We ran GFN1-xTB (tight binding) on GeSi2N4 in Pm (+1.5% shear strain between [010] and [100]) and found that its reciprocal of the direction-averaged inverse hole effective mass is 1.983 m_e, its ΔE vs. the undeformed cell is 0.519 meV per atom and its stress in shear is 0.938 GPa.

When ordered W0.75Mo0.25S0.5Se1.5 in Pm (+4.5% uniaxial strain along [010], other dimensions held) is calculated with GFN1-xTB (tight binding), the reciprocal of the direction-averaged inverse hole effective mass is 0.700 m_e, the ΔE vs. the undeformed cell is 17.99 meV per atom and the uniaxial normal stress (compression negative) is 6.543 GPa.